crystal; system; theory; remark; result
an O vacancy in amorphous InGaZnO4 of low density (5.53 g/cm³); 168-atom sample no. 8, Fermi level at the conduction band minimum, against ½O2; HISS; "a learned potential made the glass; not checked against measurements"; sum of the lowest formation energy and the long-range migration barrier, charge +2 5.11 eV
hydrogen interstitial (H_i) in a-In-Ga-Zn-O with In:Ga:Zn = 1:3:2; 168-atom sample no. 5, Fermi level at the conduction band minimum, against ½H2; HISS; "a learned potential made the glass; the activation energy is too high, to judge by measurements; the highest saddle's energy is only estimated"; sum of the lowest formation energy and the long-range migration barrier, charge +1 1.12 eV
interstitial hydrogen in amorphous gallium zinc oxide (Ga:Zn = 5:1); 174-atom sample no. 4, Fermi level at the conduction band minimum, against ½H2; HISS; "a learned potential made the glass; the activation energy is too high, to judge by measurements"; sum of the lowest formation energy and the long-range migration barrier, charge +1 1.67 eV
interstitial H in amorphous In-Ga oxide (In:Ga = 3:1); 180-atom sample no. 5, Fermi level at the conduction band minimum, against ½H2; r2SCAN; "a learned potential made the glass; the activation energy is too high, to judge by measurements"; sum of the lowest formation energy and the long-range migration barrier, charge +1 0.03 eV
V_O defect in amorphous In-Ga oxide, In/Ga = 1/5; 180-atom sample no. 5, Fermi level at the conduction band minimum, against ½O2; HISS; "a learned potential made the glass; not checked against measurements"; sum of the lowest formation energy and the long-range migration barrier, charge +2 5.54 eV